* LiLaSe2 (R-3m): PBEsol harmonic mean of the directional hole effective masses 0.771 m_0, polycrystalline shear modulus in the Voigt-Reuss-Hill approximation 20.65 GPa, E_Hill 52.90 GPa, elastic constant C11 81.89 GPa, elastic constant C12 29.49 GPa
* GaAl4N5 (I4/m), -1.5% uniaxial strain along [100]: mBJ (remark: doubtful) harmonic mean of the directional hole effective masses 0.677 m_0
* YLuTi2O7 (C2): r2SCAN (remark: doubtful) harmonic mean of the directional hole effective masses 1.798 m_0
* MgZnMo2N4 (P-3m1), under uniaxial strain of -3.6% in the [0001] direction, other dimensions fixed: r2SCAN harmonic mean of the directional hole effective masses 0.620 m_0, E_strained − E_unstrained 26.67 meV/atom, uniaxial stress (tension positive) -24.66 GPa
* K4BeAsP (R3m): r2SCAN (remark: doubtful) harmonic mean of the directional hole effective masses 2.735 m_0
* GaB2NP2 (P3m1): SOGGA harmonic mean of the directional hole effective masses 0.370 m_0, polycrystalline shear modulus in the Voigt-Reuss-Hill approximation 131.5 GPa, E_Hill 313.9 GPa, elastic constant C11 372.2 GPa, elastic constant C12 73.71 GPa
* HgZnSeTe (Cc): r2SCAN harmonic mean of the directional hole effective masses 0.102 m_0
* BaPb2Te2Se (Immm), same cell size and shape as SrPb2Te2Se: GLLB-SC (remark: doubtful) harmonic mean of the directional hole effective masses 0.240 m_0
* MgCu2SiS4 (Pmn21), +1% biaxial strain in the (001) plane, other dimensions held: r2SCAN harmonic mean of the directional hole effective masses 0.933 m_0
* Cs2KRbMg2Cd2Sb4 (Fmm2), uniaxial strain ∥ [100]: -1.2%: PBEsol (remark: doubtful: the gap is so narrow that the bands may be inverted) harmonic mean of the directional hole effective masses 0.360 m_0
* La2YLi3O6 (C2/m): PBEsol harmonic mean of the directional hole effective masses 2.284 m_0
* CaMgMo2N6 (P1): PBEsol (remark: doubtful: it relaxed to a cell whose proportions differ from the given one's by over 8%) harmonic mean of the directional hole effective masses 0.962 m_0